Computed values

Within GGA-PBEsol, manganese nickel sulfide (MnNiS₂) (R-3m, No. 166) (remark: doubtful) is found to have a total magnetic moment per atom of 0.8 μB/atom.

Within GGA-PBEsol, perovskite SrVO₃ (ferromagnetic) (remark: doubtful) is found to have a total magnetic moment per atom of 0.0 μB/atom.

Within DFT-LDA, GeMo₂SnTe₆ (R3, No. 146) (under biaxial strain of -0.5% in the (0001) plane) is found to have a total magnetic moment per atom of 0.0 μB/atom.

Within GGA-PBEsol, Fe2GaSi (P-6m2) is found to have a total magnetic moment per atom of 0.7 μB/atom.